First-principles data

Crystal; System; Method; Remark; Result
Si(100)-(2×1):H,OH with one of each on every dimer and all OH along the same edge of the row; "surface Si atom (bonded to 3 Si, and to C of the adsorbate; 1.5 Å below the adsorbate-free surface's top heavy atom) beside reacted AlMe3 (split into C2H7AlO (with OH from the slab, on O) and CH3 (on Si)), coverage 0.85 per nm²"; PBEsol ΔSCF on r2SCAN+rVV10 geometries; "its lab check passed, but had no case like this; other products may be lower"; "core-level Si 2p3/2 binding energy (from the vacuum level of the adsorbate-free surface, calibrated to one measured line) 103.98 eV; core-level Si 2p3/2 binding-energy shift (relative to the substrate's own line) 0.27 eV"
Mo(110), with half a layer of O in threefold hollows (2×1); "C atom (bonded to 3 H and C; 2.9 Å above the adsorbate-free surface's top heavy atom) of intact adsorbed AlEt3, coverage 0.89 per nm²"; r2SCAN ΔSCF on r2SCAN+rVV10 geometries; "its lab check passed, but had no case like this; at best metastable, as a reacted form is lower"; core-level C 1s binding energy (from the Fermi level, calibrated to one measured line) 284.22 eV